compound, system, theory, remark, local s spin magnetization inside the PAW sphere [electrons], p-projected spin density integrated over the atomic PAW sphere [electrons], nd↑ − nd↓ in the atom's PAW sphere [electrons]
amorphous In-Ga-Zn oxide (In:Ga:Zn = 2:1:2), "In atom (neighbours O at 2.09, 2.12, 2.20, 2.21 and 2.25 Å; nearest metal In at 3.09 Å; 2.49 Å from the defect) at an O vacancy holding two H (charge +1; as two H on metals; the missing O was bonded to 3 In and 1 Zn; nearest metals In at 2.0 Å, Zn at 2.1 Å, In at 2.3 Å, In at 2.5 Å and Zn at 3.6 Å)", HSE06 on r2SCAN geometries, a learned potential made the glass; the structure isn't a minimum in HSE06; this form is never the stable one in HSE06, -0.003, -0.001, 0.002